{"formula": "Lu3Ga5O12", "sg": "Ia-3d", "case": "Mn on Ga's site, site 24d at 0.38 0 0.25, in the growth that favours it most", "xc": "r2SCAN with HSE06 band edges", "energy of formation for net charge 0 with the electron chemical potential at the VBM [eV]": 1.10}
{"formula": "Ba₂O₆PtZr", "sg": "Fm-3m, No. 225", "case": "La atom occupying a Ba lattice site, under the most favorable growth conditions for the defect", "xc": "r2SCAN with HSE06 band edges", "remark": "further charges may be stable", "energy of formation for net charge +1 with the electron chemical potential at the VBM [eV]": -1.04, "energy of formation for net charge 0 with the electron chemical potential at the VBM [eV]": 1.67}